Computed values

Within HSE06, a (110) film of cesium iodide (approximately 10 Å thick) is found to have a computed band gap E<sub>g</sub> of 4.11 eV.